HgBeF4 in No. 88, temperature: 300
functional: Boltzmann equation in PET-MAD, on a structure that the potential relaxed and DFT didn't
average lattice thermal conductivity at room temperature from the Boltzmann transport equation with a machine-learned potential: 2.02 W/(m K)
κ_ph at room temperature along the most thermally conductive direction, from the BTE using a machine learning potential (MLP): 2.41 W/(m K)
lowest directional lattice thermal conductivity at room temperature from the Boltzmann transport equation with a machine-learning interatomic potential: 1.25 W/(m K)
κ_L,max/κ_L,min at room temperature (MLIP, BTE): 1.94
direction-averaged LTC in the isotopically pure limit at room temperature (MLP-based phonon BTE): 2.03 W/(m K)
average phonon broadening relative to mode frequency at room temperature from the BTE with a machine-learning force field: 4.2 %

Ti2BeAlB in Pmma
functional: r²SCAN
density ρ: 3.88 g/cm³
energy above the lowest-energy combination of other phases: 70 meV atom⁻¹
crystal binding energy relative to isolated atoms: 5.11 eV atom⁻¹
Fermi-level density of states: 0.44 per eV per atom